First-principles data

MEAM (force field) run on Mn2Fe (C2/m), (110) surface, 11.7 Å film finished: surface energy = 1.85 J/m²
r2SCAN+rVV10 run on PtRuBaO6(11-20) (P312), 5.3 Å slab finished: electron affinity = 5.54 eV